First-principles data

Q: What does r2SCAN meta-GGA give for hexagonal IrZr<sub>6</sub>Sb<sub>2</sub> in P-62m?
A: The DOS within ~0.4 eV of E<sub>F</sub> is 0.747 states/eV per atom.

Task: estimate the DFT (PBEsol) result for γ-CuTi-type AgTi (remark: doubtful).
Answer: DOS within ~0.2 eV of E<sub>F</sub> 0.564 states/eV per atom and Fermi velocity averaged over the Fermi surface 2.446 10⁵ m/s

Q: What does MS1 give for monoclinic Cd<sub>2</sub>ZnCo<sub>2</sub>La<sub>4</sub> in Pm?
A: The DOS within ~0.4 eV of E<sub>F</sub> is 0.799 states/eV per atom.

Q: What does N12 give for monoclinic Ge<sub>7</sub>S<sub>2</sub>Se<sub>3</sub>Te<sub>2</sub> in Cm?
A: The calculated max. energy gap near E<sub>F</sub> is 0.235 eV and the calculated highest occupied to lowest unoccupied eigenvalue gap is 0.235 eV.

Q: What does r2SCAN+rVV10 give for monoclinic MnTi<sub>2</sub>Se<sub>3</sub>S<sub>3</sub> in Cm?
A: The enthalpy of formation is -1.2 eV/atom.

Q: What does r2SCAN meta-GGA give for cubic RhPS in P2<sub>1</sub>3?
A: The cell volume per atom is 15 Å³ per atom.

Q: What does r2SCAN meta-GGA give for tetragonal GaAgMg<sub>2</sub>Ba in I4mm?
A: The lowest Γ-point phonon frequency excluding acoustic modes (imaginary reported as negative) is 79.67 cm-1.

Q: What does PET-MAD-S 1.6+D3(BJ) (machine-learned potential) give for a neutral phosphorus-on-antimony antisite (next to 3 Al and 1 Ga) in trigonal Al<sub>2</sub>GaPSb<sub>2</sub> in P3m1 (54-atom host supercell, chemical potentials taken from the elemental phases)?
A: The E<sub>form</sub> is -0.8 eV.

Q: What does DFT (PBEsol) give for orthorhombic AuTlThSeS<sub>2</sub> in Cmcm?
A: The mass per unit volume is 8.371 g cm⁻³, the ⟨d<sub>NN</sub>⟩ is 2.678 Å, the lattice constant a is 4.121 Å, the b-axis length is 13.94 Å, the c-axis lattice parameter is 10.73 Å and the mean bond length at the Se site for 3-fold coordination is 2.768 Å.

Task: estimate the r2SCAN meta-GGA result for a (010)-oriented slab of In<sub>5</sub>Rh<sub>2</sub>Ba (slab thickness of about 8 Å, surface indexed in the ordered cell).
Answer: DOS within ~0.2 eV of E<sub>F</sub> 0.584 states/eV per atom

Task: estimate the optB88-vdW result for a two-dimensional crystal of rhombohedral SbAt<sub>3</sub> in R-3 (N = 2 layers).
Answer: directional harmonic mean hole mass ⟨1/m<sub>h</sub>*⟩⁻¹ 1.727 m_0

Task: estimate the HSE06 hybrid DFT result for tin-site silicon in rhombohedral SnTlFe<sub>2</sub>O<sub>6</sub> in R3 (1 out of 4) (remark: doubtful: the cells may differ in a second way, such as a distortion that only some of them made, so their differences needn't come from the stated change).
Answer: net spin magnetisation per cell 2 Bohr magnetons

Q: What does DFT-LDA give for a neutral nitrogen-on-zinc antisite (4-fold site) in monoclinic Zn<sub>2</sub>GeSiN<sub>4</sub> in Pm (32-atom host supercell, chemical potentials taken from the elemental phases) (remark: doubtful: it includes the strain energy of another functional's geometry)?
A: The E<sub>form</sub> is 4.5 eV.

Task: estimate the BEEF-vdW result for platinum-site aluminum in trigonal PtRu<sub>2</sub>Sc<sub>3</sub> in P-3m1 (1 out of 6).
Answer: DOS within ~0.4 eV of E<sub>F</sub> 0.423 states/eV per atom

Task: estimate the BEEF-vdW result for the (010) surface of CuBSSe in Cc (10.8 Å film).
Answer: conduction band minimum below the vacuum level 4.1 eV

Q: What does HSE06 hybrid DFT give for monoclinic Sn<sub>2</sub>Ge<sub>2</sub>SeTe<sub>3</sub> in Cm?
A: The optical absorption threshold at 10 per micron is 0.778 eV, the reflectance (589 nm) is 76.45 %, the refractive index at a wavelength of 589 nm is 4.329, the extinction coefficient at 589 nm is 6.719, the refractive index at a wavelength of 193 nm is 1.128 and the extinction coefficient at 193 nm is 2.108.

Q: What does PET-MAD-S 1.6 (machine-learned potential) give for orthorhombic Pt<sub>3</sub>Pd<sub>5</sub>Si in Imm2 (remark: doubtful: the cell and its end members may not have kept one structure)?
A: The enthalpy of mixing ΔH<sub>mix</sub> from the I4/mmm end members Pd<sub>8</sub>Si and Pt<sub>8</sub>Si is -31.98 meV atom⁻¹.

Task: estimate the MACE-MPA-0 (machine-learned potential) result for monoclinic Sn<sub>8</sub>Pt<sub>5</sub>Pd in P2/m.
Answer: enthalpy of formation -0.5 eV/atom

Q: What does HSE06 hybrid DFT give for a (110)-oriented slab of CaP<sub>3</sub> (ca. 11 Å thick, outermost phosphorus exchanged for arsenic)?
A: The vacuum work function is 4.2 eV.

Q: What does DFT (PBEsol) give for copper-site zinc (next to 7 Al and 7 Cu) in rhombohedral Al<sub>3</sub>Cu<sub>4</sub> in R-3 (doped with 6.25% zinc)?
A: The c-axis lattice parameter is 5.104 Å, the average bond length at the dopant site (14 nearest neighbors) is 2.744 Å and the change in cell volume per atom is 1.350 %.

Q: What does SCAN0 give for a neutral potassium interstitial in tetragonal K<sub>2</sub>Rb<sub>2</sub>OBr<sub>2</sub> in I4/mmm (periodic cell with 35 atoms)?
A: The calculated max. energy gap near E<sub>F</sub> is 2.024 eV and the largest local spin magnetic moment μ<sub>spin</sub> is 0.007 Bohr magnetons.

Q: What does HSE06 hybrid DFT give for the (110) surface of La5Ag4Cu in P4/mmm (7.8 Å film) (remark: doubtful: it includes the strain energy of another functional's geometry)?
A: The surface energy per unit area is 0.8 J m⁻².

Task: estimate the OFR2 result for orthorhombic ZrHfSc<sub>6</sub> in Pmm2.
Answer: cell volume per atom 24 Å³ per atom

Q: What does DFT (PBEsol) give for tetragonal Al<sub>5</sub>FeMn<sub>4</sub> in P4/mmm?
A: The lowest Γ-point phonon frequency excluding acoustic modes (imaginary reported as negative) is 95.93 cm-1.